surface reaction CH3CCH2(ads) → CH3CCH(ads) + H(ads) on C49-TiSi2(021) with Si termination (lattice parameters a < c < b) | r2SCAN+rVV10//rev-vdW-DF2 (remark: the same calculation in rev-vdW-DF2 missed its lab check) | activation energy from the adsorbed reactant 0.56 eV
reaction MoCp(CO)2* → MoCp(CO)* + CO* on Mo(111) | RPBE//rev-vdW-DF2 (remark: the saddle has no imaginary mode on a rigid slab) | activation energy from the adsorbed reactant 0.12 eV
surface decomposition of CHNH* to CNH* + H* on the Si termination of tetragonal-phase MoSi2(112) | r2SCAN+rVV10//rev-vdW-DF2 (remark: the same calculation in rev-vdW-DF2 missed its lab check) | activation energy from the adsorbed reactant 1.19 eV
the reaction CH2NH* → CH2N* + H* on Ru/Si-terminated CsCl-type RuSi(110) | rev-vdW-DF2 (remark: this method missed its lab check) | activation energy from the adsorbed reactant 0.81 eV | transition-state energy relative to the gas-phase reactant -0.45 eV